Computed values

formula; symmetry; case; theory; remark; result
orthorhombic PtPdSi2(010) slab; Pmc21, No. 26; 12.0 Å film; r²SCAN; -; density of states N(E) averaged over approximately E_F ± 0.2 eV 0.464 states/eV per atom
Ba8La; I4/mmm; -; r2SCAN+SOC; doubtful: it includes the strain energy of another functional's geometry; formation enthalpy 0.11 eV per atom
Ca2LaRuO6; R-3; -; B1WC; -; "computed maximum gap around the Fermi energy 2.078 eV; computed energy separation between the highest filled and lowest empty states 2.078 eV; maximum local spin moment 2.127 Bohr magnetons"
tetragonal Ba2Zn3Ga4Sn; P-4m2, No. 115; neutral Ga vacancy (site 1 of 3), 30-atom cell, from the pure elements; r2SCAN+SOC; doubtful: it includes the strain energy of another functional's geometry; formation energy E_f 1.00 eV